DFT results

Mo [Im-3m, #229], Cu_Mo + C_i defect complex, 108-site supercell, 2.10 Å apart, sharing 4 host neighbours, C beside 5 Mo
functional: r²SCAN
shortest carbon-molybdenum distance: 1.93 Å